Simulation summary

Sr2NiAl [#160] by PBEsol (remark: without LO-TO splitting) -> top optical phonon 293 cm-1
Ba3B2Ti3O12 [#189] by HSE06 -> computed smallest direct gap 4.162 eV
Pd5Mg [#65] by LDA -> density of states within about 0.2 eV of the Fermi level 1.067 states/eV per atom
Ta2W5 [#166] by PBEsol -> volume 16.1 Å³/atom
LaRhGa3 [#107] by PBEsol -> density of states within about 0.2 eV of the Fermi level 0.594 states/eV per atom, shear modulus (Hill average) 31.86 GPa, Young's modulus (Hill average) 85.98 GPa, elastic constant C11 135.9 GPa, elastic constant C12 56.59 GPa, elastic constant C13 83.82 GPa
Hg2SSe [#115] by r2SCAN -> energy relative to the I-42d structure 3.07 meV/atom
VRuGe [#187] by HSE06 -> volume 13.7 Å³/atom
LiS8 [#5] by PBEsol -> computed band gap 0.00 eV